* Sn at the Σ3 (111)[1-10] symmetric tilt grain boundary in bcc W, substituting for W, 5.75 solute atoms per nm²: PBEsol + Landauer transport (remark: the same calculation in r2SCAN missed its lab check on pure metals' clean boundaries; may not be converged) added area-specific resistance vs. the undoped boundary 0.44 fΩ m², resistance–area product (RA) 1.85 fΩ m², 1 − T̄ (T̄ = mean electron transmission probability) 63.3 %, Landauer G/A 0.3413 ×10¹⁵ S/m²